| Formula | Space group | Method | Remark | Result |
|---|---|---|---|---|
| PtSn2Se6 | R-3 | rVV10 | - | shear modulus (Hill average) 20.33 GPa; Young's modulus (Hill average) 51.74 GPa; elastic constant C11 110.9 GPa; elastic constant C12 29.88 GPa; elastic constant C13 25.29 GPa |
| monoclinic CuPtAg4 | C2/m, No. 12 | EAM (force field) | - | shear modulus (Hill average) 43.70 GPa; Young's modulus (Hill average) 118.5 GPa; Poisson's ratio (Hill average) 0.356; longitudinal speed of sound in a polycrystal 3.991 km/s; transverse speed of sound in a polycrystal 1.885 km/s; elastic Debye temperature 253.1 K |
| NbNiCu2 | P4mm | MACE-MPA-0 (machine-learned potential) | doubtful: it relaxed to a cell whose proportions differ from the given one's by over 8% | shear modulus (Hill average) 49.47 GPa; Young's modulus (Hill average) 133.7 GPa; elastic constant C11 198.2 GPa; elastic constant C12 109.9 GPa; elastic constant C13 136.8 GPa; elastic constant C33 187.6 GPa |
| orthorhombic ZrSi2C3 | Pmm2, No. 25 | DFT (PBEsol) | - | shear modulus (Hill average) 60.32 GPa; Young's modulus (Hill average) 163.1 GPa; Poisson's ratio (Hill average) 0.352; longitudinal speed of sound in a polycrystal 7.943 km/s; transverse speed of sound in a polycrystal 3.800 km/s; elastic Debye temperature 553.4 K |